Crystal, Symmetry, Case, Theory, Remark, Result
bare Mo(110), -, "reaction [C8H17S]* + MoCl5 → Cl* + [C8H17S]MoCl4* at a full inhibitor layer of 1-octanethiol (bound by OctSH → C8H17S* + ½ H2; 5.9 per nm²), less one molecule per cell,, 1.54 nm² cell", r²SCAN+rVV10, not checked against measurements; the reference layer relaxed to a lower form; the top may be a constrained point on the way into the layer, transition-state energy relative to the separated reactants -0.55 eV
cleavage of the Si–O bond by HF in water for the Si(OSiH₃)F₂-OSiH₃ cluster model of SiO₂, -, "1 further explicit water, etchant at 1 mol/L, associative path", ωB97M-V/C-PCM//B3LYP-D4, "this method missed its lab check; in ωB97M-V/SMD it lies below a neighboring minimum, so is no barrier from that side", activation free energy ΔG‡ from the isolated reactants to TS1 at 25 °C (H transfer with formation of the Si-F bond) 61.9 kJ/mol
ZnInGaO₄, R3m, "point defect Sb_Zn, ordered structure, charge state +3, phonon-carrier scattering neglected, defect concentration 1×10²⁰ cm⁻³, directionally averaged", HSE06 (partly with r²SCAN force constants) + T-matrix and Boltzmann transport, "the same calculation in r2SCAN missed its lab check on dopants that give free carriers; the defect's scattering is probably a little low; the real, disordered material conducts heat much less well", lattice thermal conductivity at 300 K with a boundary scattering length of 20 nm 4.66 W/m·K; lattice thermal conductivity at 300 K with a boundary scattering length of 100 nm 7.53 W/m·K; lattice thermal conductivity at 300 K with a boundary scattering length of 1000 nm 12.3 W/m·K
reaction ZrBr₂(g) → ZrBr(g) + Br(g), -, -, ωB97M-V//ωB97X-D3(BJ), not checked against measurements; a ground state's spin is unsure, dissociation energy at 0 K 4.61 eV
GdScO₃ crystallized in a perovskite lattice, -, "coherent (001) layer, biaxial misfit strain u_m = 0%, single Pnma domain, pseudo-cubic axes ordered a ≤ b, strain-clamped response at 0 K", PBEsol, not checked against measurements; functionals give different space groups, large-signal out-of-plane permittivity over ±1 MV/cm 24.4; induced out-of-plane polarisation at a field of 1 MV/cm 2.07 μC/cm²; out-of-plane W_st at 1 MV/cm 1.03 J/cm³
CHCCHCHCHC(ads) on Pt(111), -, -, RPBE//rev-vdW-DF2, the same calculation in rev-vdW-DF2 missed its lab check, formation energy relative to CH₄(g) and H₂(g) 7.96 eV
α-cristobalite SiO2(101) with 4.9 single silanols per nm², -, "N atom (in C8H26N4Zr; bonded to 2 C and Zr; one of 2 alike) of reacted Zr(NMe2)4 (turned into C8H26N4Zr (with H2 from the slab, on O)), coverage 0.61 per nm²", PBEsol ΔSCF on r²SCAN+rVV10 geometries, "its lab check passed, but had no case like this; other products may be lower", "N 1s binding energy (referenced to the vacuum level of the adsorbate-free surface, calibrated to one measured line) 403.56 eV"
"substrate-free HfO₂ film with a thickness of 10 cation layers, cut parallel to the (011) plane of the polar Pca21 crystal", -, "c as the polar axis, unpassivated", LDA on r²SCAN+rVV10 geometries, not checked against measurements; it may have no barrier to the lower form; only metastable, electron potential energy in vacuum outside the positive polar surface minus that outside the negative one -2.63 eV
Br in place of one N atom 4.3 Å below the TiN(100) surface, -, -, r²SCAN+rVV10 on rescaled rev-vdW-DF2 geometries, the same calculation in rev-vdW-DF2 missed its lab check on pure metals, "substitution energy (Br taken from gaseous HBr minus ½ H2, N returned to gaseous NH3 minus 3/2 H2) 6.76 eV"
the Σ5 (430)/(100)[001] asymmetric tilt grain boundary in CsCl-type NiAl, -, -, r2SCAN, -, closest Al-Al approach 2.54 Å; nearest-neighbor Al-Ni distance (shortest) 2.34 Å; closest Ni-Ni approach 2.39 Å
amorphous indium gallium zinc oxide with an atomic ratio of In:Ga:Zn = 1:2:1, -, "O atom (bonded to 1 In, 1 Ga and 1 Zn; to 1 In, 2 Ga and 1 Zn without the defect; 2.72 Å from the defect) at an O vacancy (charge +2; the missing O was bonded to 1 In and 2 Ga; nearest metals Ga at 2.0 Å, In at 2.4 Å, Ga at 2.6 Å, Zn at 2.6 Å and In at 3.2 Å)", r2SCAN, "not checked against measurements; a learned potential made the glass; includes a lasting rearrangement of the glass; without the cell's charged background, about 0.2 eV higher per unit of positive charge; with the core hole its sign may differ", "initial-state chemical shift of the O 1s binding energy from its mean in the defect-free film -0.03 eV; ΔE_B(O 1s, initial state) with respect to the same site in the defect-free cell 0.02 eV"
wurtzite AlN, P6₃mc, "Vac_Al-Hᵢ associate, charge -2, atom: N with 1 H at 1.04 Å and 3 Al at 1.88 to 1.90 Å, 1.0 Å from the defect", r2SCAN, -, N Bader charge q (ground state) -2.10 e; change in N Bader charge relative to the perfect crystal 0.30 e
the reaction CHCHCH* → C2H2* + CH* on Al/Rh-terminated RhAl(110), -, -, rev-vdW-DF2, "this method missed its lab check; the saddle has no imaginary mode on a rigid slab; the barrier may be too low, as DFT didn't follow the whole path", activation energy from the adsorbed reactant 1.21 eV
gaseous GeFI2, -, name: fluorodiiodogermyl radical, ωB97M-V//ωB97X-D3(BJ), -, I 5p contribution to the orbital occupied by the extra electron at the optimized anion geometry 55 %; Ge 4s contribution to the orbital occupied by the extra electron at the optimized anion geometry 19 %; Ge 4p contribution to the orbital occupied by the extra electron at the optimized anion geometry 19 %; F 2p contribution to the orbital occupied by the extra electron at the optimized anion geometry 5 %; root-mean-square orbital radius r_rms of the excess electron (relaxed anion) 2.4 Å
reaction WF* + H* → W* + HF* on Si-terminated tetragonal WSi₂(112), -, -, RPBE//rev-vdW-DF2, this method puts whole depositions too far uphill, reaction energy with each species adsorbed separately 2.58 eV
dissociation of adsorbed CNH₂ into adsorbed CNH and H on Rh(111), -, -, non-spin-polarized r²SCAN+rVV10//rev-vdW-DF2, the same calculation in rev-vdW-DF2 missed its lab check; these minima needn't be the lowest, intrinsic forward barrier from the minimum immediately before the transition state 1.390 eV; E_TS − E(local minimum just after the TS) 1.003 eV
"Si(100)-(2×1), with one Br on each dimer atom", -, "etch step (*Si)2SiBr2 → the surface without it + SiBr2(g) (SiBr2 leaving; once the site has reacted with 1 HBr), 1.18 nm² cell", r²SCAN+rVV10, this method missed its lab check on barriers; includes the strain of a crowded layer, "reaction barrier 1.91 eV; backward barrier from the adsorbed product state 0.14 eV; overall energy barrier, desorption included (largest energy rise from any state to any later state) 2.32 eV"
Ga dangling bond (backed by three N) with added H near the interface of SiO2 on the polar faces of GaN, -, "d = 0.7 Å into GaN, interface 1: Ga-polar GaN(0001)/SiO₂", HSE06, one site in one model; a lower structure may be missing; the passivant doesn't stay bonded at the defect; the defect moves or rebonds away from this site; not checked against measurements, "hydrogen binding energy (positive when bound, relative to the free atom) for a charge-conserving reaction at q = +1 1.10 eV"
O vacancy defect near the interface of an amorphous Al₂O₃ film with a β-Ga₂O₃(-201) substrate, -, "at a depth of 3.4 Å in amorphous Al₂O₃ from interface 2, 3-fold coordinated by Al", HSE06, one site in one model, integrated spin density in charge state 0 0.00 μ_B; shortest Al-Al distance across the vacancy in charge state 0 2.71 Å
CH₃CHCH₂ adsorbate on the Si termination of hexagonal MoSi₂(10-11), -, -, detailed balance with unit sticking on rev-vdW-DF2, this method missed its lab check on binding energies, log10 of the thermal desorption rate constant k_des in s⁻¹ at 200 °C 3.7; log10 of the thermal desorption rate constant k_des in s⁻¹ at 300 °C 6.1; log10 of the thermal desorption rate constant k_des in s⁻¹ at 400 °C 7.8
gaseous GaBr3(py), -, name: tribromo(pyridine)gallium, ωB97M-V without VV10//ωB97X-D3(BJ), not checked against measurements, mean static electronic polarizability volume α′ 23.3 Å³
amorphous indium gallium zinc oxide with an atomic ratio of In:Ga:Zn = 1:3:2, -, "O atom (bonded to 3 Ga and 1 Zn at 1.88 to 2.22 Å), defect-free, melt-quenched sample 2", LAK on r²SCAN geometries, such values missed their lab check; a learned potential made the glass, nuclear quadrupole coupling constant C_Q of ¹⁷O -2.87 MHz
gas-phase reaction MoCl3(NH2)2 → MoCl2(NH2)2 + Cl, -, -, a collision-limit estimate on CCSD(T)//PBE0-D3(BJ), not checked against measurements, common logarithm of an upper bound on the high-pressure-limit rate constant in s⁻¹ at 200 °C -13.0; common logarithm of an upper bound on the high-pressure-limit rate constant in s⁻¹ at 300 °C -7.6; common logarithm of an upper bound on the high-pressure-limit rate constant in s⁻¹ at 400 °C -3.9
a free-standing (011) film of 6 cation layers cut from polar orthorhombic (Pca21) ZrO2, -, "polar axis c, with 1 × (OH⁻ added on the positive face and H⁺ added on the negative face) per 38 Å² cell", one-shot HSE06 on r²SCAN+rVV10 orbitals and geometries, not checked against measurements; sensitive to the arrangement of H; the k-mesh can miss a band edge, "EA (bulk band edge, positive polar face) 2.36 eV; E_vac − E_CBM(bulk) at the negative polar face 1.33 eV"
ordered Hf₀.₅Zr₀.₅O₂, Pc, "point defect Ti_Hf, atomically ordered alloy, global-minimum geometry for each charge state q", DD-r²SCAN, not checked against measurements, "lowest eigenvalue of the elastic dipole tensor in charge state 0 (positive for lattice expansion) -7.9 eV; intermediate principal elastic dipole component, charge 0 (sign convention: positive = expansive) -5.9 eV; maximum eigenvalue of the elastic dipole tensor P_ij for q = 0 (positive = expansive) -3.3 eV"
Ta(NtBu)(NEt2)3 adsorbed on β-Si3N4(0001) with 6.0 OH and 6.0 NH per nm², -, "coverage 0.67 per nm², reacted: TaC16H40N4 (with H from the surface, unbound)", ωB97M-V//r²SCAN+rVV10, "not checked against measurements; the surface is metastable, as it has a lower form; other products may be lower", "adsorption energy with surface reaction, referenced to the gas-phase molecule (exothermic negative) -1.46 eV"
Rh₂Si, Pnma, O substituting for Si in an off-center position, RPBE, not checked against measurements, "formation energy above that of the most favorable O site, at the Rh-rich extreme where the formation energy of a native defect falls to zero 0.00 eV; formation energy above that of the most favorable O site, at the Si-rich extreme where the formation energy of a native defect falls to zero 3.09 eV; formation energy relative to the most stable O site, at the midpoint of the chemical potential range 1.14 eV"
HF₂⁻ attack on an In(OH)F(H₂O)-NHIn(OH)₂(H₂O) cluster representing InN with In–N bond rupture in aqueous medium, -, "microsolvated by 3 extra waters, 1 mol/L etchant, metal binds the entering ligand first", ωB97M-V/SMD//B3LYP-D4, "this method missed its lab check; includes the metal's uptake of water; the metal may hold too few waters; forms with a further bridge, which can be much lower, were left out", "E_el(reactant complex) − E_el(separated reactants) -144.4 kJ/mol; electronic energy of the first saddle point (In–F bond formation) measured from the separated reactants -117.3 kJ/mol; ΔE_el(INT1, bond intact, new non-aqua ligand on the metal) vs. separated reactants -162.4 kJ/mol; electronic energy of the second transition state (formation of the In–F bond) with respect to the isolated reactants -124.9 kJ/mol; IM2 electronic energy vs. isolated reactants (non-water ligand added to metal, target bond unbroken) -163.5 kJ/mol; E_elec(TS3, In–N cleavage) − ΣE_elec(isolated reactants) -89.8 kJ/mol"
"*NH₃ → *NH₂ + *H on NH*-precovered Ru(0001), 5.9 NH* nm⁻²", -, supercell area of 1.02 nm², r²SCAN+rVV10//rev-vdW-DF2, not checked against measurements; the layer rearranges into a lower form than its reference, reaction energy with each species adsorbed separately -0.15 eV
gaseous TeEtCl, -, name: chloro(ethyl)tellurium, CCSD(T)//ωB97X-D3(BJ), not checked against measurements, vertical IP 8.28 eV; adiabatic ionisation energy 8.24 eV; EA_vert 0.37 eV; adiabatic electron affinity (EA_a) 1.45 eV; VDE of the anion 2.44 eV
solid Sm(C2H12B2N)3 (C2H12B2N has SMILES [BH3-][N+]([BH3-])(C)C), -, "infinite chains, sp. gr. P21/c, primitive cell containing 4 f.u.", rev-vdW-DF2, -, density 1.389 g/cm3; lattice parameter (unique axis) 9.975 Å
interstitial O in amorphous In-Ga oxide (In:Ga = 1:5), -, "at a site where it rests at charge 0 as a peroxide ion, with O bonded to Ga at 1.88 Å, In at 2.13 Å, and O bonded to Ga at 1.96 Å, Ga at 1.98 Å", HSE06, "a learned potential made the glass; not checked against measurements, and a related check on crystals missed; a single hole may be bound too weakly; one site in one model", E_CBM - E(-/0) 1.17 eV; E_CBM - E(2-/-) 1.41 eV; E(-/0) - E_VBM 2.02 eV; E(2-/-) - E_VBM 1.77 eV